Computed values

- PtCaH₆ (space group F-43m): r2SCAN ρ 4.48 g/cc, E_coh per atom 3.20 eV/atom
- Si₃S₄ (space group Cmmm): r2SCAN+rVV10 ρ 2.06 g/cc, formation energy with respect to competing phases 319 meV per atom, E_coh per atom 4.15 eV/atom, Fermi-level density of states 0.11 per eV per atom
- CuNiFeKrS4 (space group P21/m): r2SCAN+rVV10 ρ 4.04 g/cc, formation energy with respect to competing phases 125 meV per atom, E_coh per atom 3.61 eV/atom, Fermi-level density of states 0.35 per eV per atom
- Sn₅Co₄ (space group C2/m): r2SCAN ρ 6.21 g/cc, formation energy with respect to competing phases 63 meV per atom, Fermi-level density of states 0.35 per eV per atom